When trigonal CdPbSe2 in P3m1 is calculated with GGA-PBEsol, the volume is 33 Å³ per atom.